| crystal | symmetry | theory | mean electron effective mass [electron masses] |
|---|---|---|---|
| rhombohedral ordered Mg0.8Hg0.2O | R-3m, rhombohedral | GGA-PBE | 0.37 |
| trigonal ordered Hf0.5Zr0.5S2 | P-3m1, trigonal | GGA-PBEsol | 0.58 |